Simulation summary

According to PBEsol, the (001) surface of Mg2ZnO3 (I4/mmm) (6.3 Å thick film) has a valence band maximum below the vacuum level of 4.56 eV.